When a shorted capacitor of wurtzite Al0.75Y0.25N (0001) between C-ended TaC(111) electrodes (8 cation planes thick, ordered alloy with zigzag chains of the rarer cation, rock-salt TaC strained to fit the film, abrupt single-domain model, at the interface that the polarization points away from) is calculated with r²SCAN+rVV10 (remark: not checked against measurements; the electrode is strained by up to 6.2%), the areal density of contacts from the film's Y to the electrode's Ta is 8.1 per nm², the shortest length of contacts from the film's Y to the electrode's Ta is 3.33 Å and the mean length of contacts from the film's Y to the electrode's Ta is 3.34 Å.